* LiInSe2 in Pna21: a switching path (energies and Berry phases in r2SCAN+rVV10) intrinsic coercive electric field E_c 100.8 MV/cm
* Rb2BiSbF8 in P21: a switching path (energies and Berry phases in r2SCAN) intrinsic coercive electric field E_c 19.7 MV/cm
* triclinic Mo₃WBi₁₂Te₂O₃₆ in P1: a switching path (energies and Berry phases in r2SCAN) intrinsic coercive electric field E_c 4.2 MV/cm
* Ge5P12Se5 in Pm: a switching path (energies and Berry phases in r2SCAN+rVV10) intrinsic coercive electric field E_c 15.7 MV/cm
* orthorhombic molybdenum trioxide in Pna2₁: a switching path (energies and Berry phases in r2SCAN+U) intrinsic coercive electric field E_c 3.2 MV/cm
* rhombohedral NbFeCa₂O₆ in R3: a switching path (energies and Berry phases in r2SCAN+U) intrinsic coercive electric field E_c 1.9 MV/cm
* monoclinic WSb₂O₆ in Pc: a switching path (energies and Berry phases in r2SCAN) intrinsic coercive electric field E_c 6.0 MV/cm
* orthorhombic NbTi₂BiK₂O₉ in Pmm2: a switching path (energies and Berry phases in r2SCAN) intrinsic coercive electric field E_c 10.9 MV/cm
* Ba2SmMoO6 in C2/m: a symmetry test for polarity (on r2SCAN+U's structure) intrinsic coercive electric field E_c 0 MV/cm
* rhombohedral cobalt titanate in R3c: a switching path (energies and Berry phases in r2SCAN) intrinsic coercive electric field E_c 21.2 MV/cm
* orthorhombic MoSb₂O₆ in Aea2: a switching path (energies and Berry phases in r2SCAN) intrinsic coercive electric field E_c 12.9 MV/cm
* orthorhombic potassium niobate: a switching path (energies and Berry phases in r2SCAN) intrinsic coercive electric field E_c 3.7 MV/cm
* rhombohedral MoZn₃O₆ in R3: a switching path (energies and Berry phases in r2SCAN+U) intrinsic coercive electric field E_c 7.1 MV/cm
* orthorhombic Ag₂RbI₃ in Pmn2₁: a switching path (energies and Berry phases in r2SCAN+rVV10) intrinsic coercive electric field E_c 15.8 MV/cm
* orthorhombic SnTi₁₆Pb₁₄BaO₄₈ in Pmm2: a switching path (energies and Berry phases in r2SCAN) intrinsic coercive electric field E_c 5.2 MV/cm
* monoclinic In₄CuK₃Se₈ in P2₁: a switching path (energies and Berry phases in r2SCAN+rVV10) intrinsic coercive electric field E_c 35.1 MV/cm
* LiNbO3-type magnesium titanate: a switching path (energies and Berry phases in r2SCAN) intrinsic coercive electric field E_c 23.8 MV/cm
* trigonal ZnCdO₂ in P3m1: a switching path (energies and Berry phases in r2SCAN) intrinsic coercive electric field E_c 63.0 MV/cm
* monoclinic bismuth ferrite in Cc: a switching path (energies and Berry phases in r2SCAN+U) intrinsic coercive electric field E_c 26.8 MV/cm
* LiNbO3-type manganese titanate: a switching path (energies and Berry phases in r2SCAN+U) intrinsic coercive electric field E_c 10.2 MV/cm
* tetragonal thallium indium diselenide in I4/mcm: a symmetry test for polarity (on r2SCAN+rVV10's structure) intrinsic coercive electric field E_c 0 MV/cm